Simulation summary

crystal  space group  case  theory  result
Ca12BiFe4Al3Zr8Si4O48  C2  -  r²SCAN+U  formation energy -3.26 eV per atom
CuPdO2(011) surface  Pmmm, orthorhombic  slab: large  DFT-r2SCAN  adsorption energy of H by r2SCAN -0.821 eV
Pd2CdAl  P4/mmm, tetragonal  -  DFT-r2SCAN  volume 15.6 Å³ per atom
Tc4Fe3Ga2(011) surface  P-1, triclinic  -  DFT-r2SCAN  work function 4.59 eV